Computed values

gas-phase reaction SnMe3(OMe) → SnMe2(OMe) + Me | a collision-limit estimate on ωB97M(2)//PBE0-D3(BJ) (remark: not checked against measurements) | upper-bound log10 k(p→∞) at 200 °C, with k in s⁻¹: -13.8 | upper-bound log10 k(p→∞) at 300 °C, with k in s⁻¹: -8.2 | upper-bound log10 k(p→∞) at 400 °C, with k in s⁻¹: -4.2
gas-phase reaction Mg(NEt2)2 → Mg(NEt2) + NEt2 | a collision-limit estimate on PBE0-D3(BJ) (remark: not checked against measurements) | upper-bound log10 k(p→∞) at 200 °C, with k in s⁻¹: -11.6 | upper-bound log10 k(p→∞) at 300 °C, with k in s⁻¹: -6.1 | upper-bound log10 k(p→∞) at 400 °C, with k in s⁻¹: -2.3
gas-phase reaction Ir(C5Me5)(C2H4)2 → Ir(C2H4)2 + C5Me5 | a collision-limit estimate on ωB97M-V//PBE0-D3(BJ) (remark: not checked against measurements) | upper-bound log10 k(p→∞) at 200 °C, with k in s⁻¹: -18.4 | upper-bound log10 k(p→∞) at 300 °C, with k in s⁻¹: -11.5 | upper-bound log10 k(p→∞) at 400 °C, with k in s⁻¹: -6.7
gas-phase reaction PI2 → PI + I | a collision-limit estimate on ωB97M-V//PBE0-D3(BJ) (remark: not checked against measurements) | upper-bound log10 k(p→∞) at 200 °C, with k in s⁻¹: -5.3 | upper-bound log10 k(p→∞) at 300 °C, with k in s⁻¹: -1.7 | upper-bound log10 k(p→∞) at 400 °C, with k in s⁻¹: 0.8
gas-phase reaction MoF3(OH)2 → MoF3(OH) + OH | a collision-limit estimate on PBE0-D3(BJ) (remark: not checked against measurements) | upper-bound log10 k(p→∞) at 200 °C, with k in s⁻¹: -17.5 | upper-bound log10 k(p→∞) at 300 °C, with k in s⁻¹: -11.2 | upper-bound log10 k(p→∞) at 400 °C, with k in s⁻¹: -6.8
gas-phase reaction [BeI2]2 → 2 BeI2 | a collision-limit estimate on CCSD(T)//PBE0-D3(BJ) (remark: not checked against measurements) | upper-bound log10 k(p→∞) at 200 °C, with k in s⁻¹: 7.3 | upper-bound log10 k(p→∞) at 300 °C, with k in s⁻¹: 9.1 | upper-bound log10 k(p→∞) at 400 °C, with k in s⁻¹: 10.4
the gas-phase reaction In(OiPr)3 → In(OiPr)2 + OiPr | a collision-limit estimate on ωB97M-V//PBE0-D3(BJ) (remark: not checked against measurements) | upper-bound log10 k(p→∞) at 200 °C, with k in s⁻¹: -13.1 | upper-bound log10 k(p→∞) at 300 °C, with k in s⁻¹: -7.1 | upper-bound log10 k(p→∞) at 400 °C, with k in s⁻¹: -3.0
the gas-phase reaction GeCl3(acac) → GeCl2(acac) + Cl, acac: acetylacetonato | a collision-limit estimate on CCSD(T)//PBE0-D3(BJ) (remark: not checked against measurements) | upper-bound log10 k(p→∞) at 200 °C, with k in s⁻¹: -20.2 | upper-bound log10 k(p→∞) at 300 °C, with k in s⁻¹: -13.8 | upper-bound log10 k(p→∞) at 400 °C, with k in s⁻¹: -9.2
gas-phase reaction Mo(CO)5(SMe2) → Mo(CO)5 + Me2S | a collision-limit estimate on ωB97M-V//PBE0-D3(BJ) (remark: not checked against measurements) | upper-bound log10 k(p→∞) at 200 °C, with k in s⁻¹: 4.1 | upper-bound log10 k(p→∞) at 300 °C, with k in s⁻¹: 6.6 | upper-bound log10 k(p→∞) at 400 °C, with k in s⁻¹: 8.4
gas-phase reaction Hf(NMe2)3(OSiH3) → Hf(NMe2)2(OSiH3) + NMe2 | a collision-limit estimate on ωB97M(2)//PBE0-D3(BJ) (remark: not checked against measurements) | upper-bound log10 k(p→∞) at 200 °C, with k in s⁻¹: -23.6 | upper-bound log10 k(p→∞) at 300 °C, with k in s⁻¹: -15.9 | upper-bound log10 k(p→∞) at 400 °C, with k in s⁻¹: -10.6
gas-phase reaction CH2F2 → CHF2 + H | a collision-limit estimate on PBE0-D3(BJ) (remark: not checked against measurements) | upper-bound log10 k(p→∞) at 200 °C, with k in s⁻¹: -27.6 | upper-bound log10 k(p→∞) at 300 °C, with k in s⁻¹: -19.7 | upper-bound log10 k(p→∞) at 400 °C, with k in s⁻¹: -14.2
gas-phase reaction SiCl(OiPr)3 → SiCl(OiPr)2 + OiPr | a collision-limit estimate on PBE0-D3(BJ) (remark: not checked against measurements) | upper-bound log10 k(p→∞) at 200 °C, with k in s⁻¹: -33.2 | upper-bound log10 k(p→∞) at 300 °C, with k in s⁻¹: -23.7 | upper-bound log10 k(p→∞) at 400 °C, with k in s⁻¹: -17.1
gas-phase reaction Ru(tBu-amd)2(CO)2 → Ru(tBu-amd)2(CO) + CO, tBu-amd: N,N'-di-tert-butylacetamidinato | a collision-limit estimate on ωB97M-V//PBE0-D3(BJ) (remark: not checked against measurements) | upper-bound log10 k(p→∞) at 200 °C, with k in s⁻¹: 0.8 | upper-bound log10 k(p→∞) at 300 °C, with k in s⁻¹: 4.0 | upper-bound log10 k(p→∞) at 400 °C, with k in s⁻¹: 6.2
gas-phase reaction B(OMe)3 → B(OMe)2 + OMe | a collision-limit estimate on PBE0-D3(BJ) (remark: not checked against measurements) | upper-bound log10 k(p→∞) at 200 °C, with k in s⁻¹: -39.4 | upper-bound log10 k(p→∞) at 300 °C, with k in s⁻¹: -29.0 | upper-bound log10 k(p→∞) at 400 °C, with k in s⁻¹: -21.8
gas-phase reaction TiCl3(hmds) → TiCl3 + hmds, hmds: bis(trimethylsilyl)amido | a collision-limit estimate on ωB97M(2)//PBE0-D3(BJ) (remark: not checked against measurements) | upper-bound log10 k(p→∞) at 200 °C, with k in s⁻¹: -21.0 | upper-bound log10 k(p→∞) at 300 °C, with k in s⁻¹: -13.7 | upper-bound log10 k(p→∞) at 400 °C, with k in s⁻¹: -8.6
gas-phase reaction AlH2(OtBu) → AlH(OtBu) + H | a collision-limit estimate on ωB97M-V//PBE0-D3(BJ) (remark: not checked against measurements) | upper-bound log10 k(p→∞) at 200 °C, with k in s⁻¹: -22.9 | upper-bound log10 k(p→∞) at 300 °C, with k in s⁻¹: -15.9 | upper-bound log10 k(p→∞) at 400 °C, with k in s⁻¹: -11.1
gas-phase reaction BiF2 → BiF + F | a collision-limit estimate on ωB97M-V//PBE0-D3(BJ) (remark: not checked against measurements; spin-orbit coupling is treated only roughly) | upper-bound log10 k(p→∞) at 200 °C, with k in s⁻¹: -24.7 | upper-bound log10 k(p→∞) at 300 °C, with k in s⁻¹: -17.7 | upper-bound log10 k(p→∞) at 400 °C, with k in s⁻¹: -12.8
gas-phase reaction La(NHtBu)3 → La(NHtBu)2 + NHtBu | a collision-limit estimate on ωB97M(2)//PBE0-D3(BJ) (remark: not checked against measurements) | upper-bound log10 k(p→∞) at 200 °C, with k in s⁻¹: -19.6 | upper-bound log10 k(p→∞) at 300 °C, with k in s⁻¹: -12.5 | upper-bound log10 k(p→∞) at 400 °C, with k in s⁻¹: -7.5
gas-phase reaction GaMeCl2 → GaMeCl + Cl | a collision-limit estimate on ωB97M-V//PBE0-D3(BJ) (remark: not checked against measurements) | upper-bound log10 k(p→∞) at 200 °C, with k in s⁻¹: -30.1 | upper-bound log10 k(p→∞) at 300 °C, with k in s⁻¹: -21.9 | upper-bound log10 k(p→∞) at 400 °C, with k in s⁻¹: -16.2
gas-phase reaction GaCl2(NEtMe) → GaCl(NEtMe) + Cl | a collision-limit estimate on PBE0-D3(BJ) (remark: not checked against measurements) | upper-bound log10 k(p→∞) at 200 °C, with k in s⁻¹: -29.1 | upper-bound log10 k(p→∞) at 300 °C, with k in s⁻¹: -21.1 | upper-bound log10 k(p→∞) at 400 °C, with k in s⁻¹: -15.5
gas-phase reaction GeH2Me2 → GeHMe2 + H | a collision-limit estimate on ωB97M-V//PBE0-D3(BJ) (remark: not checked against measurements) | upper-bound log10 k(p→∞) at 200 °C, with k in s⁻¹: -21.9 | upper-bound log10 k(p→∞) at 300 °C, with k in s⁻¹: -15.1 | upper-bound log10 k(p→∞) at 400 °C, with k in s⁻¹: -10.3
gas-phase reaction BCl(NH2)2 → B(NH2)2 + Cl | a collision-limit estimate on ωB97M(2)//PBE0-D3(BJ) (remark: not checked against measurements) | upper-bound log10 k(p→∞) at 200 °C, with k in s⁻¹: -40.2 | upper-bound log10 k(p→∞) at 300 °C, with k in s⁻¹: -30.2 | upper-bound log10 k(p→∞) at 400 °C, with k in s⁻¹: -23.2
gas-phase reaction CrO2(NH2)2 → CrO2(NH2) + NH2 | a collision-limit estimate on CCSD(T)//PBE0-D3(BJ) (remark: not checked against measurements; a large T1 diagnostic) | upper-bound log10 k(p→∞) at 200 °C, with k in s⁻¹: -11.4 | upper-bound log10 k(p→∞) at 300 °C, with k in s⁻¹: -6.2 | upper-bound log10 k(p→∞) at 400 °C, with k in s⁻¹: -2.7
gas-phase reaction Fe(PF3)5 → Fe(PF3)4 + PF3 | a collision-limit estimate on ωB97M-V//PBE0-D3(BJ) (remark: not checked against measurements) | upper-bound log10 k(p→∞) at 200 °C, with k in s⁻¹: 4.5 | upper-bound log10 k(p→∞) at 300 °C, with k in s⁻¹: 7.4 | upper-bound log10 k(p→∞) at 400 °C, with k in s⁻¹: 9.4